## tetragonal Sb2S2Te [I4/mmm]
PET-OMat-S (machine-learned potential) results
remark: without LO-TO splitting
ω_max(Γ): 267 cm⁻¹